Relaxed structures from a DFT study of O on S's site at the S core of the 30° Shockley partial in ZnS (F-43m)

They can include metastable forms and reference structures, such as a clean host or a free molecule. Learned potentials proposed many of the starting structures, and made any amorphous part.

The defect in the dipole's cell (OS287Zn288), relaxed in r2SCAN:
576
Lattice="20.4859 -18.6917 0.9476 19.2474 18.6917 -1.1336 0 0 15.2456" pbc="T T T"
S 10.455 8.903 -0.538
Zn 25.899 9.764 -0.538
S 12.689 12.033 -0.454
S 25.89 12.066 -0.506
S 14.91 5.802 -0.384
S 21.556 5.828 -0.36
Zn 17.107 6.578 -0.354
Zn 23.733 6.635 -0.424
S 17.099 8.92 -0.393
S 23.712 8.951 -0.447
Zn 12.664 9.671 -0.448
Zn 19.301 9.707 -0.394
S 19.312 12.041 -0.38
Zn 14.908 12.797 -0.387
Zn 21.518 12.84 -0.414
S 21.548 15.166 -0.355
Zn 21.612 3.503 -0.271
Zn 17.183 15.937 -0.305
S 24.021 -0.409 -0.07
Zn 19.596 0.382 -0.084
Zn 26.149 0.436 -0.103
S 10.834 -0.495 0.003
Zn 12.922 0.314 -0.032
S 15.376 -3.511 0.148
S 22.001 -3.508 0.094
Zn 17.548 -2.726 0.086
Zn 24.195 -2.749 0.12
S 26.526 -6.613 0.249
S 28.748 -3.452 0.225
S 13.25 -6.632 0.338
Zn 28.735 -5.842 0.319
Zn 10.99 -2.72 0.302
Zn 8.839 -5.821 0.533
Zn 30.988 -2.78 0.541
S 8.817 -3.538 0.594
S 35.441 -3.545 0.625
Zn 4.514 -2.71 0.71
S 31.18 -0.4 0.806
S 37.78 -0.412 0.76
Zn 35.616 0.386 0.801
S 4.641 -0.397 0.857
Zn 2.49 0.39 0.925
S 35.755 2.716 0.98
Zn 4.903 3.44 1.146
Zn 31.472 3.608 1.111
S 31.448 5.902 1.177
Zn 29.253 0.627 1.318
S 29.257 2.872 1.348
Zn 7.146 6.54 1.303
S 9.354 2.562 1.362
S 11.565 5.752 1.442
Zn 27.022 6.693 1.35
S 27.012 8.993 1.358
Zn 24.816 12.889 1.406
Zn 11.557 3.362 1.504
S 24.856 5.855 1.478
Zn 13.765 6.542 1.51
Zn 20.435 6.609 1.543
S 13.777 8.903 1.465
S 20.416 8.938 1.51
Zn 15.984 9.682 1.51
Zn 22.61 9.743 1.463
S 16.007 12.029 1.519
S 22.615 12.064 1.483
Zn 18.22 12.816 1.53
Zn 9.325 0.129 1.627
S 16.117 2.709 1.623
S 22.737 2.713 1.643
Zn 18.301 3.486 1.644
Zn 24.886 3.542 1.559
S 18.245 5.821 1.557
S 18.265 15.154 1.591
Zn 20.486 15.955 1.563
S 20.725 -0.403 1.835
S 27.324 -0.389 1.831
Zn 16.292 0.379 1.823
Zn 22.889 0.39 1.819
S 14.139 -0.41 1.871
S 23.124 -15.961 2.041
S 18.679 -3.506 1.999
S 25.355 -3.498 2.045
Zn 14.244 -2.726 2.048
Zn 20.864 -2.735 1.987
Zn 18.724 -15.176 2.061
S 18.768 -12.843 2.128
Zn 20.982 -12.062 2.112
S 20.988 -9.723 2.125
Zn 23.199 -8.96 2.14
S 16.549 -6.612 2.135
S 23.185 -6.612 2.098
Zn 25.391 -5.857 2.139
Zn 18.74 -5.835 2.086
Zn 27.562 -2.759 2.093
S 25.401 -12.885 2.155
Zn 14.411 -12.028 2.206
S 27.631 -9.774 2.221
S 14.386 -9.719 2.238
Zn 16.583 -8.933 2.159
S 29.848 -6.62 2.241
Zn 12.136 -5.845 2.249
S 12.094 -3.551 2.203
Zn 29.836 -8.996 2.299
Zn 9.964 -8.915 2.381
S 9.94 -6.615 2.424
Zn 32.072 -5.888 2.393
S 32.11 -3.522 2.449
Zn 7.743 -2.509 2.449
O 7.732 -0.603 2.408
Zn 34.354 -2.771 2.533
S 5.58 -3.494 2.604
S 34.487 -0.421 2.694
Zn 6.059 0.243 2.693
Zn 32.358 0.43 2.734
Zn 38.909 0.39 2.669
S 1.344 -0.4 2.806
Zn 34.705 3.529 2.895
S 6.04 2.628 3.031
S 32.488 2.74 2.999
Zn 30.349 6.692 3.096
Zn 8.271 3.384 3.225
S 8.25 5.768 3.229
S 28.145 5.928 3.245
Zn 28.12 3.643 3.265
Zn 10.457 6.547 3.327
S 10.46 8.919 3.272
Zn 25.903 9.777 3.271
S 25.89 12.084 3.304
S 12.768 2.685 3.449
S 14.918 5.808 3.427
Zn 23.736 6.641 3.386
S 17.105 8.925 3.418
S 23.717 8.959 3.363
Zn 12.671 9.681 3.361
Zn 19.306 9.713 3.416
S 12.692 12.041 3.356
S 19.319 12.047 3.431
Zn 14.912 12.802 3.423
Zn 21.525 12.848 3.395
S 26.01 2.744 3.469
Zn 14.961 3.459 3.51
Zn 21.614 3.506 3.539
S 21.558 5.832 3.451
Zn 17.115 6.584 3.456
S 21.56 15.175 3.461
Zn 17.186 15.939 3.502
S 19.441 2.713 3.563
S 10.761 -0.448 3.684
S 17.429 -0.398 3.74
S 24.022 -0.408 3.741
Zn 12.916 0.34 3.712
Zn 19.597 0.385 3.726
Zn 26.149 0.438 3.708
Zn 22.03 -15.184 3.941
S 22.003 -3.507 3.905
Zn 17.55 -2.726 3.896
Zn 24.196 -2.748 3.931
S 19.802 -15.965 3.958
S 22.075 -12.841 4.012
Zn 17.688 -12.051 4.039
Zn 24.299 -12.083 4.04
S 24.31 -9.73 4.049
Zn 19.885 -8.946 4.03
S 19.86 -6.612 3.995
Zn 15.433 -5.827 4.042
Zn 22.058 -5.848 3.995
S 15.376 -3.509 3.958
S 28.748 -3.45 4.036
S 15.48 -12.841 4.101
S 17.682 -9.723 4.061
Zn 26.525 -8.975 4.107
S 13.251 -6.626 4.147
S 26.526 -6.608 4.056
Zn 28.736 -5.84 4.128
Zn 10.956 -2.714 4.083
Zn 13.282 -8.933 4.152
S 11.077 -9.698 4.27
Zn 8.825 -5.768 4.319
S 8.767 -3.462 4.357
S 35.444 -3.541 4.435
Zn 30.989 -2.778 4.352
Zn 4.527 -2.701 4.525
S 4.7 -0.378 4.59
S 31.179 -0.398 4.616
S 37.783 -0.411 4.561
Zn 35.618 0.387 4.609
Zn 2.52 0.389 4.684
S 35.757 2.716 4.79
Zn 4.897 3.463 4.892
Zn 31.473 3.609 4.921
S 31.448 5.904 4.985
Zn 29.253 0.628 5.128
Zn 7.133 6.58 5.1
S 9.422 2.678 5.192
S 29.258 2.873 5.158
Zn 27.024 6.698 5.161
S 27.013 9 5.167
Zn 24.806 12.869 5.224
Zn 11.626 3.448 5.328
S 11.589 5.808 5.257
S 24.858 5.858 5.289
Zn 13.794 6.572 5.323
S 13.788 8.925 5.276
S 20.415 8.938 5.322
Zn 15.996 9.695 5.32
Zn 22.609 9.739 5.275
S 16.013 12.04 5.329
S 22.607 12.06 5.298
Zn 18.225 12.824 5.34
S 16.121 2.713 5.437
Zn 24.887 3.545 5.369
S 18.247 5.822 5.37
Zn 20.436 6.609 5.355
S 18.268 15.162 5.401
Zn 20.486 15.968 5.372
Zn 9.722 0.333 5.537
S 22.738 2.715 5.453
Zn 18.306 3.487 5.456
S 14.104 -0.395 5.644
S 20.725 -0.402 5.646
S 27.324 -0.388 5.643
Zn 16.274 0.379 5.615
Zn 22.889 0.391 5.63
S 23.131 -15.961 5.836
S 18.68 -3.505 5.809
Zn 14.239 -2.715 5.848
Zn 20.865 -2.735 5.798
Zn 18.726 -15.176 5.868
S 25.398 -12.866 5.94
S 18.77 -12.843 5.938
Zn 20.983 -12.061 5.917
S 20.99 -9.722 5.935
Zn 23.201 -8.958 5.949
S 16.551 -6.611 5.945
S 23.187 -6.611 5.908
Zn 25.392 -5.856 5.95
Zn 18.742 -5.834 5.898
S 25.356 -3.497 5.856
Zn 27.564 -2.758 5.904
Zn 14.413 -12.028 6.016
S 14.388 -9.718 6.047
S 27.628 -9.746 6.026
Zn 16.585 -8.932 5.97
Zn 12.131 -5.826 6.048
S 12.075 -3.521 5.982
Zn 29.84 -8.986 6.111
S 29.85 -6.612 6.053
Zn 9.963 -8.9 6.18
S 9.932 -6.593 6.207
Zn 32.075 -5.883 6.204
S 32.112 -3.518 6.26
Zn 34.355 -2.769 6.343
Zn 7.765 -2.693 6.334
S 5.566 -3.511 6.429
S 34.487 -0.419 6.502
Zn 5.699 0.427 6.548
Zn 32.358 0.432 6.544
Zn 38.916 0.39 6.465
S 1.36 -0.386 6.587
S 7.815 -0.4 6.62
Zn 34.706 3.531 6.704
S 32.488 2.742 6.809
S 5.964 2.753 6.841
Zn 30.349 6.694 6.903
Zn 8.225 3.468 7.014
S 8.233 5.828 7.027
Zn 28.12 3.643 7.076
S 28.145 5.928 7.054
Zn 10.457 6.561 7.148
S 10.461 8.931 7.086
Zn 25.903 9.769 7.085
S 25.895 12.076 7.118
S 14.925 5.822 7.243
Zn 23.736 6.638 7.198
S 17.106 8.93 7.23
S 23.716 8.955 7.175
Zn 12.673 9.687 7.175
Zn 19.308 9.714 7.229
S 12.693 12.045 7.168
S 19.315 12.048 7.244
Zn 14.913 12.805 7.235
Zn 21.519 12.848 7.211
S 12.795 2.708 7.269
S 26.01 2.743 7.28
Zn 14.986 3.48 7.332
S 21.558 5.831 7.263
Zn 17.124 6.591 7.271
S 21.547 15.176 7.273
Zn 17.185 15.942 7.312
S 19.442 2.713 7.375
Zn 21.614 3.505 7.351
S 10.911 -0.428 7.527
S 17.417 -0.395 7.538
Zn 19.589 0.383 7.532
Zn 26.149 0.438 7.52
S 24.021 -0.408 7.553
Zn 13.04 0.384 7.581
Zn 22.03 -15.181 7.74
S 22.003 -3.507 7.717
Zn 17.545 -2.723 7.702
Zn 24.197 -2.749 7.743
S 19.803 -15.964 7.764
S 22.077 -12.839 7.818
Zn 17.689 -12.05 7.85
Zn 24.3 -12.082 7.842
Zn 19.887 -8.946 7.841
S 19.861 -6.611 7.807
Zn 15.429 -5.823 7.847
Zn 22.06 -5.848 7.807
S 15.368 -3.503 7.757
S 28.75 -3.447 7.848
S 15.481 -12.84 7.911
S 17.683 -9.722 7.872
S 24.311 -9.727 7.858
Zn 26.524 -8.967 7.923
S 13.246 -6.621 7.942
S 26.527 -6.602 7.87
Zn 28.737 -5.836 7.941
Zn 10.991 -2.714 7.915
Zn 13.28 -8.929 7.956
S 11.074 -9.695 8.07
Zn 8.85 -5.829 8.15
S 8.826 -3.529 8.219
S 35.443 -3.539 8.246
Zn 30.991 -2.776 8.164
Zn 4.51 -2.702 8.347
S 31.182 -0.397 8.428
S 37.786 -0.407 8.362
Zn 35.618 0.388 8.416
S 4.588 -0.371 8.453
Zn 2.428 0.406 8.527
S 35.757 2.718 8.6
Zn 9.038 0.326 8.669
Zn 4.849 3.51 8.74
Zn 31.473 3.611 8.731
S 31.447 5.906 8.794
Zn 29.254 0.628 8.94
S 9.332 2.677 8.926
Zn 7.127 6.591 8.927
S 29.258 2.873 8.969
Zn 27.023 6.689 8.972
S 27.013 8.989 8.978
Zn 24.805 12.863 9.037
Zn 11.578 3.382 9.136
S 11.567 5.768 9.066
S 24.856 5.853 9.1
Zn 13.77 6.552 9.137
S 13.778 8.911 9.088
S 20.414 8.937 9.134
Zn 15.986 9.686 9.133
Zn 22.608 9.736 9.087
S 16.006 12.032 9.141
S 22.605 12.057 9.108
Zn 24.886 3.54 9.181
S 18.248 5.824 9.183
Zn 20.438 6.608 9.168
Zn 18.217 12.819 9.153
S 18.255 15.157 9.213
Zn 20.471 15.961 9.188
S 16.129 2.714 9.255
S 22.737 2.712 9.266
Zn 18.312 3.49 9.272
Zn 16.305 0.38 9.443
Zn 22.884 0.388 9.44
S 14.148 -0.398 9.494
S 20.718 -0.403 9.454
S 27.325 -0.387 9.454
S 18.674 -3.503 9.617
Zn 20.86 -2.736 9.608
S 23.097 -15.948 9.656
Zn 18.726 -15.174 9.676
S 18.772 -12.842 9.748
Zn 20.986 -12.062 9.728
S 20.992 -9.722 9.746
S 23.188 -6.612 9.721
Zn 18.737 -5.833 9.708
S 25.356 -3.497 9.669
Zn 27.564 -2.758 9.717
Zn 14.246 -2.721 9.664
S 25.385 -12.833 9.764
Zn 14.412 -12.026 9.826
S 27.627 -9.737 9.843
Zn 23.203 -8.96 9.761
Zn 16.583 -8.93 9.78
S 16.545 -6.608 9.753
Zn 25.393 -5.856 9.766
S 12.095 -3.542 9.803
S 14.384 -9.715 9.854
Zn 29.84 -8.982 9.927
S 29.85 -6.608 9.866
Zn 12.141 -5.837 9.858
Zn 9.969 -8.929 9.996
S 9.95 -6.629 10.033
Zn 32.075 -5.882 10.018
S 32.112 -3.517 10.073
S 5.565 -3.517 10.235
Zn 34.356 -2.767 10.155
Zn 7.772 -2.708 10.165
S 34.492 -0.417 10.314
Zn 38.881 0.394 10.287
S 1.313 -0.392 10.422
S 7.802 -0.415 10.425
Zn 5.683 0.397 10.388
Zn 32.361 0.432 10.356
Zn 34.707 3.531 10.516
S 5.937 2.736 10.649
S 32.488 2.743 10.62
Zn 30.35 6.686 10.718
Zn 8.202 3.426 10.821
S 8.227 5.8 10.837
Zn 28.119 3.639 10.888
S 28.144 5.924 10.867
S 10.457 8.918 10.896
Zn 25.9 9.757 10.896
S 25.891 12.06 10.927
Zn 10.448 6.543 10.957
Zn 23.734 6.632 11.01
S 17.099 8.922 11.042
S 23.712 8.948 10.986
Zn 12.668 9.679 10.987
Zn 19.301 9.708 11.041
S 12.69 12.039 10.98
Zn 14.91 12.801 11.048
Zn 21.514 12.84 11.022
S 12.77 2.676 11.069
S 26.009 2.741 11.092
Zn 14.956 3.461 11.138
S 14.913 5.808 11.051
S 21.556 5.827 11.075
Zn 17.111 6.582 11.081
S 19.308 12.041 11.054
S 21.538 15.167 11.082
Zn 17.181 15.94 11.128
S 19.442 2.711 11.19
Zn 21.614 3.502 11.164
S 10.909 -0.522 11.316
Zn 19.595 0.382 11.35
Zn 26.148 0.436 11.33
S 17.426 -0.397 11.367
S 24.019 -0.409 11.363
Zn 12.973 0.337 11.412
S 22 -3.509 11.527
Zn 17.546 -2.725 11.518
S 19.789 -15.962 11.581
Zn 22.012 -15.173 11.567
S 22.072 -12.833 11.636
S 19.858 -6.612 11.617
Zn 22.058 -5.85 11.619
S 15.372 -3.506 11.577
Zn 24.194 -2.75 11.554
S 15.481 -12.839 11.722
Zn 17.69 -12.051 11.661
Zn 24.294 -12.072 11.675
S 17.682 -9.722 11.682
S 24.31 -9.721 11.677
Zn 26.527 -8.973 11.747
Zn 19.886 -8.947 11.652
S 26.527 -6.606 11.685
Zn 15.428 -5.825 11.662
S 28.75 -3.448 11.66
Zn 13.28 -8.934 11.77
S 13.247 -6.628 11.76
Zn 28.737 -5.837 11.756
Zn 11.006 -2.726 11.765
S 11.077 -9.705 11.891
Zn 8.848 -5.853 11.962
S 8.835 -3.567 12.027
Zn 30.99 -2.777 11.976
S 35.44 -3.542 12.059
Zn 4.505 -2.717 12.159
S 31.182 -0.398 12.239
S 37.78 -0.409 12.192
Zn 35.615 0.387 12.235
S 4.554 -0.391 12.268
Zn 2.41 0.405 12.347
S 35.754 2.718 12.414
Zn 9.13 0.277 12.476
Zn 31.473 3.608 12.544
Zn 4.853 3.492 12.567
S 31.447 5.902 12.61
S 9.339 2.653 12.723
Zn 29.254 0.626 12.751
S 29.258 2.871 12.781
Zn 7.141 6.55 12.755
Zn 27.022 6.687 12.785
S 27.011 8.986 12.792
Zn 24.801 12.853 12.844
Zn 11.569 3.372 12.936
S 11.566 5.761 12.875
S 24.855 5.851 12.913
Zn 13.766 6.546 12.946
S 13.776 8.906 12.899
S 20.409 8.931 12.945
Zn 15.983 9.682 12.945
Zn 22.603 9.729 12.898
S 22.6 12.048 12.917
Zn 24.886 3.539 12.993
S 18.241 5.818 12.993
Zn 20.431 6.603 12.978
S 16.005 12.029 12.953
Zn 18.217 12.817 12.965
S 18.258 15.155 13.026
Zn 20.476 15.96 13.001
S 16.116 2.708 13.062
S 22.737 2.711 13.078
Zn 18.299 3.484 13.081
S 14.135 -0.406 13.324
S 20.723 -0.404 13.269
S 27.324 -0.389 13.265
Zn 16.288 0.376 13.262
Zn 22.888 0.387 13.253
S 18.676 -3.506 13.432
Zn 20.861 -2.737 13.42
S 23.093 -15.951 13.47
Zn 18.723 -15.174 13.497
Zn 20.985 -12.062 13.548
S 23.186 -6.613 13.534
Zn 18.737 -5.835 13.519
S 25.355 -3.499 13.48
Zn 27.562 -2.759 13.528
Zn 14.245 -2.722 13.483
S 18.77 -12.841 13.562
S 25.388 -12.849 13.583
Zn 14.411 -12.027 13.638
S 20.99 -9.723 13.56
Zn 23.201 -8.962 13.582
Zn 16.582 -8.932 13.592
S 16.546 -6.611 13.566
Zn 25.391 -5.858 13.578
S 12.106 -3.565 13.641
S 27.63 -9.766 13.66
S 14.384 -9.717 13.669
Zn 29.837 -8.996 13.739
S 29.848 -6.619 13.678
Zn 12.138 -5.855 13.682
Zn 9.966 -8.93 13.814
Zn 32.072 -5.888 13.83
S 9.944 -6.632 13.858
S 32.11 -3.522 13.885
Zn 7.767 -2.698 13.941
S 5.561 -3.536 14.039
Zn 34.354 -2.771 13.969
S 34.488 -0.421 14.129
Zn 38.899 0.39 14.111
S 7.827 -0.445 14.182
Zn 5.731 0.344 14.17
Zn 32.358 0.431 14.169
S 1.333 -0.395 14.259
Zn 34.704 3.53 14.33
S 32.487 2.741 14.434
S 5.951 2.699 14.458
Zn 30.349 6.687 14.532
Zn 8.23 3.314 14.659
Zn 28.12 3.639 14.7
S 8.239 5.732 14.661
S 28.144 5.924 14.68
Zn 10.441 6.525 14.766
S 12.756 2.667 14.879
S 26.01 2.741 14.904
Zn 14.941 3.452 14.945
S 19.44 2.711 14.998
S 17.428 -0.399 15.179
S 19.797 -15.964 15.396
Zn 22.026 -15.182 15.39
S 19.858 -6.612 15.429
Zn 22.056 -5.848 15.43
S 15.479 -12.84 15.535
S 22.075 -12.84 15.453
Zn 17.688 -12.051 15.474
Zn 24.303 -12.093 15.498
S 17.68 -9.723 15.494
S 24.311 -9.736 15.492
Zn 19.883 -8.946 15.464
Zn 15.43 -5.828 15.476
Zn 26.527 -8.982 15.554
Zn 13.28 -8.938 15.586
S 11.076 -9.704 15.708
